DFT results

Crystal; Case; Method; Spin-up minus spin-down electron count in the atom's Voronoi cell [electrons]
c-Si; Fe interstitial complexed with Ga on a lattice site (Fe_i–Ga_Si), charge +1, spin 2, about Cs symmetry, nucleus: Si with 3 Si at 2.35 to 2.40 Å, 1 Ga at 2.49 Å and 1 Fe at 2.62 Å, 2.62 Å from the atom with the most spin, mean of 2 alike; PBEsol on HSE06 geometries; 0.080